With r²SCAN + spin-orbit coupling, we obtain for As2Se3 (P-3m1, #164) (remark: The undoped crystal's own electrons and holes change the coefficient by 10 μV/K or more up to 10¹⁸ per cm³ at 600 K and up to 10¹⁹ at 900 K, and the second set's often at heavier doping and lower temperature too. Those values, of which some even have their sign reversed, hang on the gap, and on giving electrons and holes the same relaxation time. r2SCAN usually makes a gap too narrow. HSE06 gives these bands a gap of 0.83 eV) an intrinsic thermopower at 300 K of -470 uV/K.